First-principles data

Crystal	Case	Functional	Remark	Result
substrate-free Hf$_{0.5}$Zr$_{0.5}$O$_{2}$ film 4 cation layers thick, cut parallel to the (001) plane of the monoclinic P21/c crystal	Hf and Zr occupying alternate planes, relaxed in-plane cell vectors, as-cleaved areas used, adsorbate-free	one-shot HSE06 on r2SCAN+rVV10 orbitals and geometries	not checked against measurements; the film left that phase as it relaxed, and what it became depends on the search	surface excess energy per unit area relative to the parent crystal, averaged over both sides 0.933 J m-2; ΔE$_{tot}$ w.r.t. the bulk P21/c phase 387.5 meV per cation
a free-standing (101) film of 8 cation layers cut from polar orthorhombic (Pca21) ZrO2	polar axis c, with 1 HCl taken up on each face per 37 Å² cell, faces named by its polarization as cut	LDA on r2SCAN+rVV10 geometries	not checked against measurements; the film left that phase as it relaxed, and what it became depends on the search	surface excess energy per unit area relative to the parent crystal and gaseous HCl at 0 K, averaged over both sides 0.691 J m-2; relative energy ΔE taking the bulk m-phase (P21/c) and isolated HCl at 0 K as zero 240.1 meV per cation; energy of adsorption on the initially bare film, per HCl (negative when energetically favoured) -3.082 eV
a free-standing (001) film of 6 cation layers cut from polar orthorhombic (Pca21) HfO2	polar axis c, 1×2 cell, with 1 × (OH⁻ added on the positive face and H⁺ added on the negative face) per 52 Å² cell	r2SCAN+rVV10	not checked against measurements; includes the effect of the field from its faces' net charge	surface excess energy per unit area relative to the parent crystal and gaseous H$_{2}$O at 0 K, averaged over both sides 1.906 J m-2; relative energy ΔE taking the bulk m-phase (P21/c) and isolated H$_{2}$O at 0 K as zero 564.2 meV per cation